Simulation summary

formula  space group  system  functional  remark  result
Cu<sub>2</sub>GeO<sub>4</sub>  C2/c  Ge-site Pb, substitution level 1/4  AM05  -  net spin moment of the cell 0.001 μB; largest spin moment on one atom 0.024 μB
CoPt4  I4/mmm  neutral Pt-on-Co antisite, 25-atom cell  HSE06 hybrid DFT  doubtful  net spin moment of the cell 16.2 μB
As<sub>2</sub>Ga<sub>6</sub>P<sub>3</sub>Sb  Pm  neutral Ga vacancy defect (site 1 of 6), supercell size: 24 atoms  DFT (PBEsol)  doubtful: the moment doesn't fit the electron count, so bands are partly filled on this k-mesh  net spin moment of the cell 0.730 μB; largest spin moment on one atom 0.107 μB
Ga3B2As5  Imm2  neutral As vacancy (next to 1 B), 50-atom cell  r²SCAN+rVV10  -  net spin moment of the cell 1 μB; largest spin moment on one atom 0.194 μB
Al<sub>3</sub>AsSb<sub>2</sub>  P6<sub>3</sub>mc  neutral interstitial Sb, supercell size: 48 atoms  TASK  doubtful: the moment doesn't fit the electron count, so bands are partly filled on this k-mesh  net spin moment of the cell 0.850 μB; largest spin moment on one atom 0.060 μB
Cl<sub>4</sub>H<sub>2</sub>O<sub>2</sub>Rb<sub>2</sub>Se  Cmc2<sub>1</sub>  neutral Li at an interstitial site, supercell size: 44 atoms  r2SCAN meta-GGA  -  net spin moment of the cell 1 μB; largest spin moment on one atom 0.219 μB
Ca<sub>2</sub>MnO<sub>4</sub>  Cmce  neutral O vacancy defect (6-fold site), supercell size: 28 atoms  TASK  not the ground state  net spin moment of the cell 14 μB; largest spin moment on one atom 3.668 μB
In2Al3N5  R3m  neutral Al vacancy (site 2 of 3), 40-atom cell  r²SCAN+D3(BJ)-ATM  -  net spin moment of the cell 3 μB; largest spin moment on one atom 0.554 μB
B<sub>6</sub>O<sub>13</sub>Zn<sub>4</sub>  I-43m  Zn-site Cu, substitution level 1/8  SCAN+rVV10  -  net spin moment of the cell 1 μB; largest spin moment on one atom 0.700 μB
Na2CaSnBr6  R3  Hg substituting for Na (site 2 of 2), 1 in 6  revTPSS  -  net spin moment of the cell 1 μB; largest spin moment on one atom 0.396 μB
monoclinic HfO<sub>2</sub>  -  Hf-site Y, x_Y = 12.5%  PBE0  doubtful  net spin moment of the cell 0.500 μB; largest spin moment on one atom 0.143 μB
zinc blende InSb  -  In-site Mo, substitution level 1/16  mBEEF  -  net spin moment of the cell 1.074 μB; largest spin moment on one atom 0.915 μB
HfGeO4  I41/a  As substituting for Ge, 12.5% As  SCAN+rVV10  -  net spin moment of the cell 0.999 μB; largest spin moment on one atom 0.239 μB
La2Sn2O7  Fd-3m  Fe substituting for Sn, 1 in 8  DFT (PBEsol)  doubtful: the cell isn't fully relaxed  net spin moment of the cell 4 μB; largest spin moment on one atom 3.252 μB
Mg<sub>2</sub>O<sub>6</sub>WZn  R3  Mg-site Ga (site 2 of 2), substitution level 1/8  AM05+U  doubtful: the moment doesn't fit the electron count, so bands are partly filled on this k-mesh  net spin moment of the cell 0.898 μB; largest spin moment on one atom 0.217 μB
GaNbO<sub>4</sub>  C2/m  Ga-site Zn, x_Zn = 16.7%  r²SCAN+rVV10  -  net spin moment of the cell 1 μB; largest spin moment on one atom 0.246 μB
AgBC<sub>4</sub>N<sub>4</sub>  P-43m  Ag-site Zr, substitution level 1/4  DFT (PBEsol)  -  net spin moment of the cell 1 μB; largest spin moment on one atom 0.255 μB
Cd4S3Te  Pm  Tl substituting for Cd (site 2 of 4), 1 in 16  r2SCAN meta-GGA  -  net spin moment of the cell 0.926 μB; largest spin moment on one atom 0.187 μB
RbKAg2Te2  P-3m1  Pb substituting for Ag, 1 in 8  DFT (PBEsol)  doubtful: the moment doesn't fit the electron count, so bands are partly filled on this k-mesh  net spin moment of the cell 0.597 μB; largest spin moment on one atom 0.175 μB
Al<sub>2</sub>Mg<sub>2</sub>Se<sub>5</sub>  P-3m1  Al-site Zn, substitution level 1/8  HSE06+D3(BJ)  doubtful  net spin moment of the cell 0.000 μB; largest spin moment on one atom 0.000 μB
Na2NiGaF7  Imma  Pb substituting for Na (site 1 of 2), 1 in 8  N12  not the ground state  net spin moment of the cell 7 μB; largest spin moment on one atom 1.512 μB
pseudolyonsite (Cu<sub>3</sub>O<sub>8</sub>V<sub>2</sub>)  -  Cu-site Mn (site 1 of 2), substitution level 1/6  r2SCAN meta-GGA  not the ground state  net spin moment of the cell 8 μB; largest spin moment on one atom 3.395 μB
Si-I  -  substitutional Co atom, substitution level 1/32  PBEsol+SOC  -  net spin moment of the cell 1 μB; largest spin moment on one atom 0.512 μB; largest orbital moment on one atom, in size 0.031 μB
O<sub>7</sub>Si<sub>2</sub>SrTi  Cmcm  Ti-site Fe, substitution level 1/4  AK13  -  net spin moment of the cell 4.002 μB; largest spin moment on one atom 3.198 μB